DFT results

α-quartz SiO2, (Ge_Si + C_Si) complex, charge -1, spin 1/2, about C1 symmetry, nucleus: O with 1 Si at 1.60 Å and 1 Ge at 1.90 Å, 1.9 Å from the atom with the most spin | HSE (remark: this charge is never the stable one) | principal component of A(¹⁷O) with the smallest absolute value -84.5 MHz | ¹⁷O HFC principal value Aii (second largest in magnitude) -85.1 MHz | principal component of A(¹⁷O) with the largest absolute value -176 MHz | core-polarisation term of the isotropic ¹⁷O HFCC 23.8 MHz
monoclinic HfO2, (Si_Hf + N_O) complex, charge +2, spin 1/2, on the O site with 3 Hf at a mean 2.08 Å, about C1 symmetry, nucleus: O with 3 Hf at 2.04 to 2.13 Å, 2.66 Å from the atom with the most spin | HSE | principal component of A(¹⁷O) with the smallest absolute value -0.73 MHz | ¹⁷O HFC principal value Aii (second largest in magnitude) -1.09 MHz | principal component of A(¹⁷O) with the largest absolute value -6.89 MHz | core-polarisation term of the isotropic ¹⁷O HFCC 1.39 MHz